Calculated properties

- monoclinic LaCo3O6 (space group C2/m), for T = 600 K: r2SCAN+U lattice thermal conductivity within one 100 nm grain (a) 17 W/(m K), lattice thermal conductivity within one 100 nm grain (b) 14 W/(m K), lattice thermal conductivity within one 100 nm grain (c) 4.4 W/(m K)
- triclinic BaCrP2O7 (space group P-1), for T = 600 K: r2SCAN+U cubic forces at classical thermal displacements percent of harmonic 19, four phonon percent of heat carrying phonons scattering 28, tunnelling percent of conductivity 34
- cubic Zr3Cu2Zn (space group Fd-3m): r²SCAN plasma energy 2.4 eV, root mean square Fermi speed 0.21 ×10⁶ m/s, states of both spins at Fermi level 0.87 per eV per atom, electron phonon coupling lambda 1.03, transport electron phonon coupling 1.00, phonon energy below which half of the transport coupling lies 11 meV
- hexagonal CaAlAsO (space group P63mc): r²SCAN rms displacement along one axis at 0 K (Ca) 0.051 Å, rms displacement along one axis at 0 K (Al) 0.049 Å, rms displacement along one axis at 0 K (As) 0.041 Å, rms displacement along one axis at 0 K (O) 0.059 Å
- monoclinic PtAsS4 (space group C2/m), for T = 600 K: r2SCAN+rVV10 median speed (heat carriers along the worst direction) 1.3 km/s, median lifetime (heat carriers along the worst direction) 21 ps
- orthorhombic Ba4B11O20F (space group Cmc21): HSE electronic permittivity 2.61, refractive index 1.62, birefringence 0.015, reflectance below the gap 0.055, electronic polarisability 36.4 Å³ per formula unit
- 15R-ZnS: r²SCAN mean electronic permittivity 5.40; vs experiment: ZnS (sphalerite, F-43m): electronic permittivity 5.2
- monoclinic La2Bi4O9 (space group C2), p-type transport: HSE06 + spin-orbit coupling Seebeck coefficient at 300 K (doping 1e+18 per cm³) 637 μV/K, Seebeck coefficient at 300 K (doping 1e+19 per cm³) 439 μV/K, Seebeck coefficient at 300 K (doping 1e+20 per cm³) 241 μV/K, Seebeck coefficient at 300 K (doping 1e+21 per cm³) 60 μV/K
- perovskite CsCdF3, p-type transport: r2SCAN + spin-orbit coupling Seebeck coefficient at 600 K (doping 1e+18 per cm³) 756 μV/K, Seebeck coefficient at 600 K (doping 1e+19 per cm³) 558 μV/K, Seebeck coefficient at 600 K (doping 1e+20 per cm³) 360 μV/K, Seebeck coefficient at 600 K (doping 1e+21 per cm³) 162 μV/K
- monoclinic Ag2HgSiTeS3 (space group Cm): HSE06 + spin-orbit coupling undoped Seebeck coefficient with scattering by density of states (600 K) -912 μV/K, undoped Seebeck coefficient with scattering by density of states (900 K) -608 μV/K
- tetragonal Ag2BeSnSe4 (space group I-42m): r2SCAN+rVV10 energy above hull 54 meV/atom, cohesive energy 3.46 eV/atom, density 5.68 g/cm³, formation energy with spin-orbit coupling -0.394 eV/atom
- monoclinic Cd5ZnO6 (space group C2/m): r²SCAN (remark: without LO-TO splitting) highest zone-center phonon 477 cm⁻¹
- monoclinic InGeS3 (space group C2/m), n-type conduction: r2SCAN + spin-orbit coupling (remark: The undoped crystal's own electrons and holes change the coefficient by 10 μV/K or more up to 10¹⁸ per cm³ at 900 K, and the second set's often at heavier doping and lower temperature too. Those values hang on the gap, and on giving electrons and holes the same relaxation time. r2SCAN usually makes a gap too narrow. HSE06 gives these bands a gap of 1.41 eV) highest power factor over relaxation time (300 K) 8.7 ×10¹⁰ W/(m K² s), highest power factor over relaxation time (600 K) 23 ×10¹⁰ W/(m K² s), highest power factor over relaxation time (900 K) 36 ×10¹⁰ W/(m K² s)
- orthorhombic Mg2AsN3 (space group Cmc21), p-type transport: HSE06 + spin-orbit coupling Seebeck coefficient at 900 K (doping 1e+18 per cm³) 798 μV/K, Seebeck coefficient at 900 K (doping 1e+19 per cm³) 600 μV/K, Seebeck coefficient at 900 K (doping 1e+20 per cm³) 402 μV/K, Seebeck coefficient at 900 K (doping 1e+21 per cm³) 212 μV/K
- trigonal CaMn2P2 (space group P-3m1): r²SCAN highest phonon frequency 356 cm-1, mean phonon frequency 211 cm-1, Debye temperature of the mean phonon frequency 405 K, widest phonon gap 34 cm-1, zero point energy 39.2 meV/atom, isochoric specific heat at 298 K 0.535 J/(g K)
- orthorhombic La2ZrO5 (space group Pnma), n-type conduction: r2SCAN + spin-orbit coupling highest power factor over relaxation time (300 K) 12 ×10¹⁰ W/(m K² s), highest power factor over relaxation time (600 K) 21 ×10¹⁰ W/(m K² s), highest power factor over relaxation time (900 K) 24 ×10¹⁰ W/(m K² s)